DFT (r2SCAN) gives Ru substituting for Al at the coincidence interface of RuAl(110) with Ta-terminated WC-type TaN(0001) (most stable site, one antisite atom per 1.51 nm², matched at 6:10 surface cells, rotated by 24.7°, TaN strained by 1.6% and -0.5%) (remark: an idealized interface, with no sites tried inside the TaN) a nearest-neighbour Ru-Ru distance of the antisite atom of 2.60 Å, a shortest Ru-Ta bond length at the antisite atom of 2.60 Å, a shortest Ru-Al bond length at the antisite atom of 2.79 Å, a Bader partial charge of the Ru antisite defect atom of -0.51 e, a m_Hirshfeld(Ru antisite) of 0.00 μB and a site volume of the Ru antisite atom by Voronoi analysis of 14.7 Å3.